La2RhCuAs2O2 (space group P-4m2) was studied in DFT (r2SCAN), where its color coordinate L* equals 61, its CIELAB red-green coordinate a* equals -4, its b* coordinate in CIELAB colour space equals -1 and its colour coordinate C* (CIELAB) equals 4.